DFT results

Formula; Case; Theory; Remark; Result
perovskite BaTiO3 with 2 Ba replaced by Pb in a supercell of 8 formula units; one SQS supercell relaxed to zero stress, Cm symmetry; r2SCAN+rVV10; not checked against measurements; "CN_eff(Ba) 11.8; greatest distance of any Ba atom from its ideal site 0.12 Å; avg. bond distance for Ti 1.948 Å; shortest Ti bond length 1.826 Å; CN_eff(Ti) 5.2; greatest distance of any Ti atom from its ideal site 0.21 Å"
orthorhombic antipolar ZrO2 (space group No. 61, Pbca) containing barium on 6.25% of its cation sites and charge-balancing oxygen vacancies on 3.12% of its O sites; lattice-matched to the polar phase's (111) plane under +2% biaxial strain, own minimum-energy orientation, cation disorder from a single Zr30Ba2O62 SQS; r2SCAN+rVV10; -; "CN_eff(Ba) 7.4; mean bond length of barium atoms 2.659 Å; CN_eff(Zr) 6.4; mean bond length of zirconium atoms 2.151 Å; CN_eff(O) 3.2; mean bond length of oxygen atoms 2.152 Å"